Within DFT-LDA, a neutral S-on-Te antisite in MgCdSTe (Pmm2) (32-atom cell, from the pure elements) is found to have a defect formation enthalpy ΔHf of -0.9 eV. Within r2SCAN+D3(BJ)-ATM, the point defect V_As[0] (site 1 of 2) in orthorhombic Sc4As3Se (Cmmm) (pure-element reservoirs, 32-atom supercell) (remark: doubtful: it includes the strain energy of another functional's geometry) is found to have a defect formation enthalpy ΔHf of 4.1 eV. The point defect V_Sb[0] (next to 2 Al and 4 Ga) in orthorhombic GaAlAsSb (Pmm2) (pure-element reservoirs, 24-atom supercell) was studied in PET-MAD-S 1.6 (machine-learned potential), where its defect formation enthalpy ΔHf equals 0.7 eV. Within DFT (PBEsol), the point defect V_C[0] (site 3 of 3) in tetragonal NbSi4C5 (I-4m2) (pure-element reservoirs, 50-atom supercell) is found to have a defect formation enthalpy ΔHf of 0.3 eV. Within DFT (PBEsol), the point defect V_Pd[0] (site 3 of 3) in orthorhombic Pd5Sn (Cmmm) (palladium-rich, 36 atoms/cell) is found to have a defect formation enthalpy ΔHf of 1.3 eV. The point defect V_N[0] (site 2 of 3) in orthorhombic Sr2LaNbN4 (Pmn2_1) (pure-element reservoirs, 32-atom supercell) was studied in r2SCAN meta-GGA, where its defect formation enthalpy ΔHf equals 3.5 eV. Within rVV10, the point defect V_Pd[0] (site 2 of 2) in monoclinic PtPd3Se8 (C2/m) (pure-element reservoirs, 36-atom supercell) (remark: doubtful: the cell, or its vacuum, may be too small for this result) is found to have a defect formation enthalpy ΔHf of 1.8 eV. A neutral Te vacancy in AgBiTe2 (R-3m) (28-atom cell, from the pure elements) was studied in DFT (PBEsol), where its defect formation enthalpy ΔHf equals 1.6 eV. The point defect Sn_i[0] in tetragonal SnGeO2 (P4/nmm) (pure-element reservoirs, 32-atom supercell) was studied in r2SCAN meta-GGA (remark: doubtful: it includes the strain energy of another functional's geometry), where its defect formation enthalpy ΔHf equals 5.2 eV. The point defect V_In[0] in triclinic InHS (P-1) (pure-element reservoirs, 24-atom supercell) was studied in PBEsol+D3 (remark: doubtful: it includes the strain energy of another functional's geometry), where its defect formation enthalpy ΔHf equals 2.6 eV. The point defect V_O[0] (next to 2 Si) in orthorhombic GeSiN2O (Pmm2) (pure-element reservoirs, 40-atom supercell) was studied in DFT (PBEsol), where its defect formation enthalpy ΔHf equals 5.3 eV. The point defect V_Sc[0] (next to 1 As, 2 Se and 3 Te) in monoclinic Sc6As2Te3Se (C2/m) (pure-element reservoirs, 36-atom supercell) was studied in DFT-LDA (remark: doubtful: it includes the strain energy of another functional's geometry), where its defect formation enthalpy ΔHf equals 1.6 eV. Within SG4, the point defect V_Se[0] in rhombohedral CdZn5S3Se3 (R3) (pure-element reservoirs, 24-atom supercell) is found to have a defect formation enthalpy ΔHf of 2.7 eV. Within HSE06 hybrid DFT, the point defect V_La[0] in cubic LaPt4Zn (F-43m) (pure-element reservoirs, 24-atom supercell) (remark: doubtful: it includes the strain energy of another functional's geometry) is found to have a defect formation enthalpy ΔHf of 4.6 eV. Within r2SCAN+SOC, the point defect Si_i[0] in tetragonal Y2Ru3RhSi4 (P-4m2) (pure-element reservoirs, 30-atom supercell) (remark: doubtful: it includes the strain energy of another functional's geometry) is found to have a defect formation enthalpy ΔHf of 2.8 eV. Within PET-OMAD-S (machine-learned potential), the point defect V_S[0] (site 5 of 10) in rhombohedral Nb4MoS10 (R3m) (pure-element reservoirs, 45-atom supercell) (remark: doubtful: it includes the strain energy of another functional's geometry) is found to have a defect formation enthalpy ΔHf of 2.8 eV.